Mg5Au4Zn2 [C2/m]
functional: r²SCAN
Fermi-level density of states: 0.23 per eV per atom

Sr3Ga3Si2 [Cmcm]
functional: r²SCAN
Fermi-level density of states: 0.33 per eV per atom

Sc2Ni6Si [P-3m1]
functional: r²SCAN
Fermi-level density of states: 0.48 per eV per atom

Zr2AuGa2 [C2/m]
functional: r²SCAN
Fermi-level density of states: 0.35 per eV per atom

Y5IrAg4 [P4/mmm]
functional: r²SCAN
Fermi-level density of states: 0.67 per eV per atom

HfZr2NiCu2Al3 [Amm2]
functional: r²SCAN
Fermi-level density of states: 0.44 per eV per atom

V2CrPd8 [C2/m]
functional: r²SCAN
Fermi-level density of states: 0.67 per eV per atom

CoRh14Pt [Amm2]
functional: r²SCAN
Fermi-level density of states: 1.32 per eV per atom

Au6Zn2Ga [C2/m]
functional: r²SCAN
Fermi-level density of states: 0.28 per eV per atom

Zr2Mo3Si4 [P21/c]
functional: r²SCAN
Fermi-level density of states: 0.60 per eV per atom

La3ScSe4 [Cmmm]
functional: r2SCAN+rVV10
Fermi-level density of states: 0.60 per eV per atom

Ag5In2Ga4 [C2/m]
functional: r²SCAN
Fermi-level density of states: 0.32 per eV per atom

MnCo6In5 [Cmmm]
functional: r²SCAN
Fermi-level density of states: 0.49 per eV per atom

Y3Ru2Pd [P4/mmm]
functional: r²SCAN
Fermi-level density of states: 0.38 per eV per atom

HfCu9In2 [R-3m]
functional: r²SCAN
Fermi-level density of states: 0.50 per eV per atom

Ba2Pt3IrO12 [C2/m]
functional: r²SCAN
Fermi-level density of states: 0.26 per eV per atom